Calculated properties

With ωB97M-V//ωB97X-D3(BJ), we obtain for the gas-phase dissociative electron attachment e⁻ + AlMe2(StBu) → AlMe(StBu) + CH3⁻ (remark: not checked against measurements) a 0 K thermochemical threshold energy of 3.54 eV.

With PBE0-D3(BJ)//ωB97X-D3(BJ), we obtain for the gas-phase dissociative ionization e⁻ + Sb(CF3)3 → Sb(CF3)2⁺ (rearranged) + CF3 + 2 e⁻ (remark: not checked against measurements) a 0 K thermochemical threshold energy of 10.87 eV.